Calculated properties

Q: What does r2SCAN meta-GGA give for C on Al's site next to Ge on Al's site in alpha-Al2O3 in R-3c (charge 0, C3 symmetry, local vibrational mode: the only one)?
A: The KE(defect C)/KE(mode) is 0.75, the fraction of the mode's kinetic energy on one O atom 1.50 Å from the defect C atom is 0.07, the mode kinetic energy fraction on O at 1.51 Å from the defect C atom (higher value of 2 such neighbors) is 0.07, the proportion of the vibrational mode's kinetic energy carried by an O neighbour 1.51 Å away from the C of the defect (lesser share of 2 such neighbours) is 0.07 and the inclination to the c axis of the motion of the carbon atom in the defect is 1 degrees.

Task: estimate the B3LYP-D4/C-PCM result for the second transition state in the aqueous cleavage of the Zr-O bond of Zr(OH)3-OZr(OH)3 (a cluster model of ZrO2) by two HF (3 further explicit waters, etchant at 1 mol/L, its parts already together, a path on which the metal first binds the new group; at this point: H transfer) (remark: the vibrations don't confirm a saddle).
Answer: Zr–O_LG distance (LG: leaving group) 2.043 Å